Calculated properties

G0W0@ωB97X-D3(BJ)//ωB97X-D3(BJ) run on gaseous MnCp(CO)(CNMe), name: carbonyl(cyclopentadienyl)(methyl isocyanide)manganese (remark: not checked against measurements; a ground state's spin is unsure) finished: ionization energy of occupied level 19, counted from the highest, degenerate levels grouped = 17.6 eV, ionization energy of occupied level 20, counted from the highest, degenerate levels grouped = 17.6 eV, ionization energy of occupied level 21, counted from the highest, degenerate levels grouped = 18.8 eV, ionization energy of occupied level 22, counted from the highest, degenerate levels grouped = 22.1 eV, ionization energy of occupied level 23, counted from the highest, degenerate levels grouped = 25.2 eV, ionization energy of occupied level 24, counted from the highest, degenerate levels grouped = 26.6 eV
G0W0@ωB97X-D3(BJ)//ωB97X-D3(BJ) run on gaseous GeCl2(NMe2), name: dichloro(dimethylamido)germanium (remark: not checked against measurements) finished: ionization energy of occupied level 19, counted from the highest, degenerate levels grouped = 17.9 eV, ionization energy of occupied level 20, counted from the highest, degenerate levels grouped = 21.1 eV, ionization energy of occupied level 21, counted from the highest, degenerate levels grouped = 23.6 eV, ionization energy of occupied level 22, counted from the highest, degenerate levels grouped = 24.6 eV, ionization energy of occupied level 23, counted from the highest, degenerate levels grouped = 25.1 eV, ionization energy of occupied level 24, counted from the highest, degenerate levels grouped = 28.4 eV
G0W0@ωB97X-D3(BJ)//ωB97X-D3(BJ) run on gaseous Co(OAc)2, name: bis(acetato)cobalt (remark: not checked against measurements) finished: ionization energy of occupied level 19, counted from the highest, degenerate levels grouped = 16.3 eV, ionization energy of occupied level 20, counted from the highest, degenerate levels grouped = 16.4 eV, ionization energy of occupied level 21, counted from the highest, degenerate levels grouped = 16.6 eV, ionization energy of occupied level 22, counted from the highest, degenerate levels grouped = 16.8 eV, ionization energy of occupied level 23, counted from the highest, degenerate levels grouped = 16.9 eV, ionization energy of occupied level 24, counted from the highest, degenerate levels grouped = 18.6 eV
G0W0@ωB97X-D3(BJ)//ωB97X-D3(BJ) run on gaseous TMCTS, name: 2,4,6,8-tetramethylcyclotetrasiloxane finished: ionization energy of occupied level 19, counted from the highest, degenerate levels grouped = 19.5 eV